Calculated properties

Si dangling bond (three O back-bonds) near the interface of nitrided SiO₂ on Si₀.₇₅Ge₀.₂₅(110), the Si₀.₇₅Ge₀.₂₅ being strained to Si, 6.1 Å into the amorphous SiO2 from interface 1, total charge 0, reaction: Si• + H2O → Si-OH + H; r²SCAN+rVV10 (remark: one path at one site in one model; the bonds that change differ from those named; only one step of a longer route, starting from an intermediate; not checked against measurements); TS energy referenced to the separated reactants, neutral dangling bond and gas-phase H₂O -0.15 eV
a Si dangling bond (backed by three C) near the interface of SiO2 on the polar faces of 4H-SiC (model 3), 0.6 Å into the 4H-SiC from interface 1, the Si face, (0001), of 4H-SiC against SiO2, total charge 0, reaction: Si• + H2O → Si-OH + H; r²SCAN (remark: one path at one site in one model; the released atom ends up bonded, not free; the top is that of the reactants' approach, before the bond breaks; not checked against measurements); TS energy referenced to the separated reactants, neutral dangling bond and gas-phase H₂O -0.06 eV